TaPd2Ni [P4/mmm], -2.4% biaxial strain in the (001) plane; r2SCAN+SOC; magnetic moment 0.18 μB/atom
NiZrF$_{6}$ [Fm$\bar{3}$m, cubic], (001) plane strained biaxially by +0.75%; HSE06 hybrid DFT; magnetic moment 0.25 μB/atom
FeRhSi$_{2}$ [P4/mmm, tetragonal], in the FeCoSi$_{2}$ lattice; BLYP; magnetic moment 0.22 μB/atom
RhO$_{2}$F$_{6}$ [P$\bar{1}$, triclinic], pressurized to 4 GPa; HISS; magnetic moment 0.11 μB/atom
GdFe$_{2}$Si$_{2}$ [I4/mmm, tetragonal]; PBEsol+SOC; magnetic moment 1.39 μB/atom
MgCr$_{2}$SnO$_{6}$ [R3, rhombohedral]; DFT (PBEsol); magnetic moment 0.60 μB/atom
CrFe$_{2}$ScN [P4/mmm, tetragonal]; optB88-vdW; magnetic moment 0.26 μB/atom
1T-VSe$_{2}$ [P$\bar{3}$m1, trigonal], shear strain of +4.5% between the [1$\bar{1}$00] and [11$\bar{2}$0] directions; rVV10; magnetic moment 0.27 μB/atom
CaFe2Al3 [P4/mmm]; DFT (PBEsol) (remark: doubtful: it relaxed to a cell whose proportions differ from the given one's by over 8%); magnetic moment 0.18 μB/atom
O [P4$_{2}$/mnm, tetragonal], pressurized to 1.5 GPa; rVV10; magnetic moment 1.00 μB/atom
MgV$_{2}$Rh$_{3}$ [P4/mmm, tetragonal]; r2SCAN+SOC; magnetic moment 0.34 μB/atom
Ti$_{2}$CuPd$_{5}$ [I4/mmm, tetragonal], (001) plane strained biaxially by -2.4%; TASK; magnetic moment 0.16 μB/atom
Bi$_{3}$FeO [Pm$\bar{3}$m, cubic], in the Bi$_{3}$GaO lattice; TPSS; magnetic moment 0.49 μB/atom
Fe$_{4}$AsP [Imma, orthorhombic]; vdW-DF2 (remark: not the ground state); magnetic moment 1.06 μB/atom
MnPt [Pmma, orthorhombic]; DFT-LDA; magnetic moment 0.00 μB/atom
CsAg₂CeCl₆ [R3], on the lattice of CsNa2CeCl6; MGGAC; magnetic moment 0.10 μB/atom